DFT results

NiSi(010) (clean surface, Pnma indexing, b = shortest axis), surface Ni atom (bonded to H and 5 Si, and to Si of the adsorbate; 0.2 Å above the adsorbate-free surface's top heavy atom) beside intact adsorbed SiH3(NiPr2), at a coverage of 0.89/nm²; r2SCAN on r2SCAN+rVV10 geometries (remark: the thin slab distorts; the surface is metastable, as it has a lower form); Bader effective charge of nickel in the ground state -0.17 e; Bader charge on core-ionised Ni, counting the hole's positive charge 0.15 e
anti-aligned ZrSe2 bilayer in the AbC AcB registry, ε_biaxial = -4%, registry given bottom first, anions in caps; rev-vdW-DF2 with spin-orbit coupling (remark: not checked against measurements; rough, as the gap is nearly or fully closed); valence band edge Ev at the zone centre relative to the vacuum above the top surface -5.117 eV; layer-resolved VBM weight (layer 1, numbered bottom to top) 49 %; layer-resolved VBM weight (layer 2, numbered bottom to top) 51 %; M-point conduction-band minimum (CBM) measured from the upper-surface vacuum level -5.478 eV; layer 1 character of the conduction-band minimum (bottom layer = 1) 23 %; layer 2 character of the conduction-band minimum (bottom layer = 1) 77 %
amorphous SiO2 with 4.1 OH per nm², reaction O-H* + HfCl4 → O-HfCl3* + HCl at a full inhibitor layer of dichlorodimethylsilane (bound by SiMe2Cl2 + H* → SiC2H6Cl* + HCl; 2.8 per nm²), 1.45 nm² cell, gas at 10 Pa; transition-state theory on r2SCAN+rVV10 (remark: not checked against measurements; one patch of a glass that a learned potential made; the slab has a lower form; with estimated vibrations); Arrhenius activation energy referenced to the adsorbed state at 250 °C 0.68 eV; log10 of the pre-exponential factor for the reaction from the adsorbed state in s⁻¹ at 250 °C 13.1; log10[k(250 °C)/s⁻¹] for the adsorbed precursor state reacting 6.5; log10 of the reverse rate constant in s⁻¹ at 250 °C 9.8; Arrhenius activation energy for product desorption into the gas phase at 250 °C 0.40 eV; log10 of the prefactor of desorption of the gaseous product in s⁻¹ at 250 °C 15.6
orthorhombic Hf0.5Zr0.5O2 between TiN(111) electrodes with 5.6 more O per nm², O atom (bonded to 2 Hf at 2.10 to 2.20 Å and 2 Ti at 2.23 to 2.41 Å; 2.3 Å from the defect's centre; 1.5 Å into the orthorhombic Hf0.5Zr0.5O2 from the electrode's outer plane that the polarization points towards) at a Ti vacancy (in the electrode's outer plane that the polarization points towards) in a stack; PBEsol ΔSCF on r2SCAN geometries (remark: atoms' shifts narrowly missed their lab check; one small model of the interface; the oxide has a head-to-head domain wall); O 1s core-level shift relative to the same atom in the defect-free structure -0.46 eV; O 1s binding-energy shift excluding final-state screening, vs. the same atom with no defect -0.53 eV; final-state contribution to the O 1s core-level shift relative to the same atom without the defect 0.07 eV
ZnGaInO4 (P2/m), Ir substituting for Ga (Ir_{Ga}), Ga and Zn ordered in rows, charge +2, atom: Zn with 5 O at 1.94 to 2.29 Å, 3.4 Å from the defect; r2SCAN; ground-state partial charge on zinc from Bader analysis 1.35 e; Zn Bader charge variation ΔQ with respect to the perfect lattice 0.02 e
gaseous AlH3(AsH3), name: (arsine)trihydridoaluminium; ωB97M-V//ωB97X-D3(BJ); weight of As-centered 4p orbitals in the fragmented anion's excess-electron orbital 69 %; weight of H-centered 1s orbitals in the fragmented anion's excess-electron orbital 18 %; weight of Al-centered 3p orbitals in the fragmented anion's excess-electron orbital 9 %; excess-electron orbital RMS radius, dissociated anion 2.2 Å
clean (111) surface of copper, etch step Cl2(g) → 2 Cl (each on 3 Cu) (Cl2 breaking its Cl-Cl bond), in-plane supercell area: 0.88 nm2; RPBE//r2SCAN+rVV10 (remark: not checked against measurements); reaction energy from the separated reactants to the product -2.94 eV
ferroelectric orthorhombic HfO2, O monovacancy (V_{O}), O site in a shell of 4 Hf, mean radius 2.18 Å, charge states +1 and 0 with net moments of 1 μB and 0 μB respectively, the +1 state being metastable; r2SCAN (remark: such energies were too low in their lab check); vertical emission energy for radiative capture of an electron by the defect in charge state +1 0.89 eV; vertical excitation energy from the defect level to the CBM, initial charge state 0 2.81 eV; vertical PL energy, valence band hole captured by the defect at q = 0 2.13 eV; vertical photoionization energy for hole emission from charge state +1 4.05 eV
amorphous In-Ga oxide (In:Ga = 2:1), In atom (neighbours O at 2.09, 2.10, 2.10, 2.18 and 2.24 Å; nearest metal Ga at 3.06 Å; 2.33 Å from the defect) at an O vacancy (charge +1; the missing O was bonded to 3 In; nearest metals In at 1.9 Å, In at 2.1 Å, In at 2.3 Å, In at 3.4 Å and In at 3.4 Å); LAK on r2SCAN geometries (remark: a learned potential made the glass; this form is never the stable one in HSE06); Ns↑ − Ns↓ in the atom's PAW sphere 0.001 electrons; atomic p spin population (PAW sphere) -0.001 electrons; spin-up minus spin-down d occupation in the atom's PAW sphere 0.001 electrons
InN (P6_3mc), basal 90° Shockley partial, slip vector 1/3⟨1-100⟩, slip plane (0001), line sense along ⟨11-20⟩, minimum-energy core found, arrayed dipoles with a core-to-core spacing of 12 Å; HSE06 on r2SCAN geometries (remark: not checked against measurements; the cell has little or no gap, so it may not be converged; a split core, whose energy depends on the cell; an electronic state is unsure); average line energy of the In- and N-terminated dislocation cores, sum of core, elastic strain and fault terms 0.779 eV/Å
single gas-phase pair of neutral Cr and Ba atoms, unrestricted formalism, lowest electronic state obtained; scalar-relativistic ωB97M-V (remark: unlike r2SCAN's); number of spin-up minus spin-down electrons with the atoms 1.3 Å apart 2; number of spin-up minus spin-down electrons with the atoms 1.4 Å apart 2; number of spin-up minus spin-down electrons with the atoms 1.5 Å apart 2; number of spin-up minus spin-down electrons with the atoms 1.6 Å apart 2; number of spin-up minus spin-down electrons with the atoms 2.6 Å apart 6
pristine monolayer hexagonal BN (h-BN), free-standing, with a single strontium atom on it; rev-vdW-DF2 on r2SCAN+rVV10 geometries (remark: the same calculation in r2SCAN+rVV10 missed its lab check); adsorption energy at the most stable site, relative to the isolated atom (positive = bound) 0.22 eV; transition-state energy for penetration relative to the free atom 8.93 eV